According to PET-OMat-S (machine-learned potential), W4Se3Te5 (Pm) (remark: doubtful: it includes the strain energy of another functional's geometry) has a formation energy of -0.19 eV per atom.